Calculations on Mn3 O14 P4 Sr1 (P21/c) with HSE06 hybrid DFT yield an ε_∞ of 2.78, a RI of 1.67, an optical anisotropy Δn of 0.022, a R (below E_g) of 0.062 and an electronic polarizability of 24.0 Å³ per formula unit.
With r2SCAN meta-GGA, we obtain for Na2Mo2O5(SeO3)2 (C2/c) an ε_∞ of 3.75, a RI of 1.94, an optical anisotropy Δn of 0.279, a R (below E_g) of 0.102, an electronic polarizability of 26.2 Å³ per formula unit and a highest polar LO phonon frequency of 991 cm-1.
Calculations on Ba2 Cl2 Ni1 O10 Te4 (P-1) with HSE06 hybrid DFT yield an ε_∞ of 3.58, a RI of 1.89, an optical anisotropy Δn of 0.242, a R (below E_g) of 0.095 and an electronic polarizability of 39.0 Å³ per formula unit.
Calculations on Na2CoSe2 (sodium cobalt selenide) (Ibam) with HSE06 hybrid DFT yield an ε_∞ of 4.78, a RI of 2.19, an optical anisotropy Δn of 0.275, a R (below E_g) of 0.139 and an electronic polarizability of 15.3 Å³ per formula unit.
With r2SCAN and r2SCAN+rVV10, we obtain for HfZr2S6 (hafnium zirconium sulfide) (C2/m) an ε_∞ of 7.91, an ε_ion of 20.6, a RI of 2.81, an optical anisotropy Δn of 0.826, a R (below E_g) of 0.226 and an electronic polarizability of 34.0 Å³ per formula unit.
With r2SCAN and HSE06, we obtain for Ba7Nb3O15 (barium niobium oxide) (P1) an ε_∞ of 3.96, an ε_ion of 18.9, a RI of 1.99, an optical anisotropy Δn of 0.088, a R (below E_g) of 0.109 and an electronic polarizability of 49.4 Å³ per formula unit.
Calculations on Ca5V3O13 (calcium vanadium oxide) (P63/m) with HSE06 hybrid DFT yield an ε_∞ of 3.23, a RI of 1.80, an optical anisotropy Δn of 0.028, a R (below E_g) of 0.081 and an electronic polarizability of 29.5 Å³ per formula unit.
With HSE06 hybrid DFT, we obtain for Fe-langasite Ba3Fe3TaSi2O14 an ε_∞ of 3.53, a RI of 1.88, an optical anisotropy Δn of 0.074, a R (below E_g) of 0.093 and an electronic polarizability of 36.5 Å³ per formula unit.
Calculations on Cs2NaTlF6 (cesium sodium thallium fluoride) (Fm-3m) with HSE06 hybrid DFT yield an ε_∞ of 2.30, a RI of 1.52, an optical anisotropy Δn of 0.000, a R (below E_g) of 0.042 and an electronic polarizability of 13.1 Å³ per formula unit.
With HSE06 hybrid DFT, we obtain for trirutile Cr2WO6 an ε_∞ of 5.61, a RI of 2.37, an optical anisotropy Δn of 0.136, a R (below E_g) of 0.165 and an electronic polarizability of 13.5 Å³ per formula unit.
With HSE06 hybrid DFT, we obtain for SrGeO3 (P-1) an ε_∞ of 2.90, a RI of 1.70, an optical anisotropy Δn of 0.018, a R (below E_g) of 0.068 and an electronic polarizability of 6.97 Å³ per formula unit.
With r2SCAN and r2SCAN+rVV10, we obtain for P1 Sb1 Sr3 (Pnma) an ε_∞ of 7.11, an ε_ion of 10.2, a RI of 2.67, an optical anisotropy Δn of 0.069, a R (below E_g) of 0.207 and an electronic polarizability of 28.9 Å³ per formula unit.
With r2SCAN meta-GGA, we obtain for Ag3VO4 (silver orthovanadate) (I-42m) (remark: has imaginary modes) an ε_∞ of 5.00, a RI of 2.24, an optical anisotropy Δn of 0.026, a R (below E_g) of 0.146, an electronic polarizability of 16.6 Å³ per formula unit and a highest polar LO phonon frequency of 825 cm-1.
Calculations on AgNiFeF6 (P-31c) with HSE06 hybrid DFT yield an ε_∞ of 2.49, a RI of 1.58, an optical anisotropy Δn of 0.056, a R (below E_g) of 0.050 and an electronic polarizability of 9.72 Å³ per formula unit.
Calculations on B1 Ga1 H3 K1 O10 P2 (C2/c) with HSE06 hybrid DFT yield an ε_∞ of 2.54, a RI of 1.59, an optical anisotropy Δn of 0.042, a R (below E_g) of 0.052 and an electronic polarizability of 14.9 Å³ per formula unit.
Calculations on As1 S3 Sb1 (Pnma) with HSE06 hybrid DFT yield an ε_∞ of 10.2, a RI of 3.20, an optical anisotropy Δn of 1.043, a R (below E_g) of 0.274 and an electronic polarizability of 21.3 Å³ per formula unit.
Calculations on sulvanite-type copper tantalum selenide with HSE06 hybrid DFT yield an ε_∞ of 5.94, a RI of 2.44, an optical anisotropy Δn of 0.000, a R (below E_g) of 0.175 and an electronic polarizability of 27.0 Å³ per formula unit.
With r2SCAN and r2SCAN+rVV10, we obtain for Cl2 Cs1 Cu2 I1 (P21/m) an ε_∞ of 3.62, an ε_ion of 2.48, a RI of 1.90, an optical anisotropy Δn of 0.093, a R (below E_g) of 0.097 and an electronic polarizability of 18.4 Å³ per formula unit.
Calculations on MgFe2O4 (Fd-3m) with HSE06 hybrid DFT yield an ε_∞ of 4.29, a RI of 2.07, an optical anisotropy Δn of 0.000, a R (below E_g) of 0.122 and an electronic polarizability of 9.48 Å³ per formula unit. When it is measured, the refractive index is 2.35 (spinel, at 589 nm).
Calculations on Cu2 Mg1 S1 Se3 Si1 (Cm) with r2SCAN meta-GGA yield an ε_∞ of 6.88, an ε_ion of 2.14, a RI of 2.62, an optical anisotropy Δn of 0.134, a R (below E_g) of 0.201 and an electronic polarizability of 26.6 Å³ per formula unit.
Calculations on ZrSnS4 (zirconium tin sulfide) (C2/m) with HSE06 hybrid DFT yield an ε_∞ of 7.23, a RI of 2.69, an optical anisotropy Δn of 0.746, a R (below E_g) of 0.210 and an electronic polarizability of 22.4 Å³ per formula unit.
Calculations on La1 O3 (Cmcm) with r2SCAN and PBEsol yield an ε_∞ of 8.53, an ε_ion of 13.8, a RI of 2.92, an optical anisotropy Δn of 1.151, a R (below E_g) of 0.240 and an electronic polarizability of 9.20 Å³ per formula unit.
With HSE06 hybrid DFT, we obtain for As4 Ge1 S8 (F-43m) an ε_∞ of 9.66, a RI of 3.11, an optical anisotropy Δn of 0.000, a R (below E_g) of 0.263 and an electronic polarizability of 52.4 Å³ per formula unit.
Calculations on Cu2InGaO4 (copper indium gallium oxide) (P-3m1) with r2SCAN meta-GGA yield an ε_∞ of 5.23, an ε_ion of 4.32, a RI of 2.29, an optical anisotropy Δn of 0.244, a R (below E_g) of 0.153 and an electronic polarizability of 13.7 Å³ per formula unit.
With HSE06 hybrid DFT, we obtain for LiLa2TaO6 (lithium lanthanum tantalum oxide) (P21/c) an ε_∞ of 4.16, a RI of 2.04, an optical anisotropy Δn of 0.040, a R (below E_g) of 0.117 and an electronic polarizability of 15.8 Å³ per formula unit.
With r2SCAN meta-GGA, we obtain for Cu1 S2 Sc1 Se1 Sn1 (Cmcm) (remark: has imaginary modes) an ε_∞ of 11.7, a RI of 3.42, an optical anisotropy Δn of 0.255, a R (below E_g) of 0.300, an electronic polarizability of 23.1 Å³ per formula unit and a highest polar LO phonon frequency of 319 cm-1.
With HSE06 hybrid DFT, we obtain for Cs2Al2Si3O10 (Fdd2) an ε_∞ of 2.35, a RI of 1.53, an optical anisotropy Δn of 0.017, a R (below E_g) of 0.044 and an electronic polarizability of 20.7 Å³ per formula unit.
Calculations on TiNbO4 (titanium niobium oxide) (I41md) with HSE06 hybrid DFT yield an ε_∞ of 5.74, a RI of 2.40, an optical anisotropy Δn of 0.280, a R (below E_g) of 0.169 and an electronic polarizability of 10.0 Å³ per formula unit.
Calculations on Na8TiAs4 (sodium titanium arsenide) (Fd-3m) with r2SCAN meta-GGA yield an ε_∞ of 5.84, an ε_ion of 4.12, a RI of 2.42, an optical anisotropy Δn of 0.000, a R (below E_g) of 0.172 and an electronic polarizability of 47.5 Å³ per formula unit.
With HSE06 hybrid DFT, we obtain for Y2Ag2Te3Se (Cm) an ε_∞ of 8.75, a RI of 2.96, an optical anisotropy Δn of 0.130, a R (below E_g) of 0.245 and an electronic polarizability of 38.5 Å³ per formula unit.
Calculations on Gd(SeO3)Cl (Pnma) with HSE06 hybrid DFT yield an ε_∞ of 3.09, a RI of 1.76, an optical anisotropy Δn of 0.099, a R (below E_g) of 0.075 and an electronic polarizability of 11.3 Å³ per formula unit.
With r2SCAN meta-GGA, we obtain for Cu3 S1 Se3 Ta1 (R3m) an ε_∞ of 6.40, an ε_ion of 0.27, a RI of 2.53, an optical anisotropy Δn of 0.020, a R (below E_g) of 0.188 and an electronic polarizability of 27.3 Å³ per formula unit.